According to r²SCAN, YNiSi [P-6m2] (on the lattice of YAuSi) (remark: doubtful: it relaxed to a cell whose proportions differ from the given one's by over 8%) has a net moment of 0.0 μB per atom.
At the HSE06 level, Gd5YAg4Al2 [I4/mmm] shows a net moment of 3.0 μB per atom.
According to PBEsol, Co2Pt3Cu [P4/mmm] has a net moment of 0.8 μB per atom.
At the r²SCAN level, Co3Ge [Pm-3m] shows a net moment of 1.2 μB per atom.
According to PBEsol, Ce2AuZnSi2 [P-6m2] has a net moment of 0.2 μB per atom.
According to r2SCAN+rVV10, CuNiGe3O8 [Cm] ((100) biaxial strain, ε∥ = -2.25%, ε⊥ = 0) has a net moment of 0.2 μB per atom.
At the HSE06 level, Na2Rh [Fm-3m] (P = 3 GPa) (remark: doubtful: a missing or small moment may come from starting with too little spin, or none) shows a net moment of 0.0 μB per atom.
At the r²SCAN level, Mn3ZnS2Te2 [Pm] (shear strain of +2.4% between the [001] and [010] directions) shows a net moment of 0.0 μB per atom.
According to PBEsol, Sr2FeNbO6 [Fm-3m] (remark: not the ground state; doubtful: two programs disagree under PBEsol) has a net moment of 0.4 μB per atom.
According to OFR2, AlB2-type MnB2 [P6/mmm] (shear strain of +1.12% between the [0001] and [11-20] directions) has a net moment of 0.0 μB per atom. In experiments on unstrained MnB2 (P6/mmm), the saturation moment per atom is 0.19 μB (per Mn atom, corrected for Mn3B4 impurity).
At the LDA level, NbMoSeTe3 [P3m1] shows a net moment of 0.0 μB per atom.
At the LDA level, Zr2VAl3 [R-3m] (+1.2% axial strain in the [0001] direction) shows a net moment of 0.0 μB per atom.
At the r²SCAN level, Cr3FeAl4 [P4/mmm] (remark: not the ground state) shows a net moment of 1.3 μB per atom.
At the SOGGA11 level, RhMn [Pm-3m] (on the lattice of RhGa) shows a net moment of 2.0 μB per atom.
At the HSE12 level, Ti3VCr2N6 [C2/m] shows a net moment of 0.6 μB per atom.
According to HSE06, AgCoP [P4/nmm] has a net moment of 0.2 μB per atom.